{"formula": "aminated monoclinic HfO2(001), with 3.8 bridging NH2 and 3.8 bridging OH per nm², then modified (added HCl: 1.9 per nm²)", "case": "recoil ejection of HfCl from the surface, outward-normal kick to the whole HfCl group incl. shared ligands, 6 Hf-O and 1 Cl-Hf bonds to the surface, Hf 3.18 Å below the highest atom, 1.06 nm² cell, 0 K, one trajectory, 25.11 eV recoil, departing fragment = kicked atoms plus ligands that stayed on them, minus any that broke away", "xc": "r2SCAN molecular dynamics", "remark": "may be off, as the trajectory didn't conserve energy well", "greatest force pulling the departing fragment back [eV/Å]": 7.56, "height gained by the departing fragment at the maximum pull-back force [Å]": 0.62}